DFT results

| formula | symmetry | system | functional | result |
|---|---|---|---|---|
| TiSi | #62 | I at an interstitial site (Iᵢ), alternative low-energy site, I kicks out a host Si atom and occupies its site, coordinated by 7 Ti and 4 Si, 0.10 Å from the nearest ideal Si position, with host Si displaced off-lattice | r2SCAN | d_min(I-Ti) 2.63 Å; d_min(I-Si) 2.71 Å |
| TiAl₃ | #139 | I bound to the Al vacancy, most stable Al vacancy site, I with 4 Ti and 8 Al neighbors | r2SCAN | d_min(I-Ti) 2.83 Å; d_min(I-Al) 2.87 Å; distance from I to the nearest ideal Al lattice site (vacant) 0.00 Å |